Calculated properties

DFT-PBEsol run on Ge-doped rutile TiO2 (1 Ge replacing Ti in 8 formula units), pseudomorphic (110) layer on SnO2, SG P1, ideal rutile axes a ≤ b (remark: the same calculation in r2SCAN+rVV10 missed its lab check; for one orientation of the dopants; the cell is polar, so this may be a frozen ferroelectric's response; r2SCAN+rVV10 missed a lab check of how strain shifts anatase's soft mode; undoped rutile TiO2 comes out much too soft) finished: soft-mode frequency along a = 67 cm-1, soft-mode frequency along b = 119 cm-1, soft-mode frequency along c = 67 cm-1, soft-mode share of the ionic permittivity along a = 0.17, soft-mode share of the ionic permittivity along b = 0.18, soft-mode share of the ionic permittivity along c = 0.56